Calculated properties

formula; space group; theory; r2SCAN resistivity of a square wire of width 8 nm at 300 K [micro-ohm cm]
Th₄GeAs₃; No. 221; r2SCAN; 30.4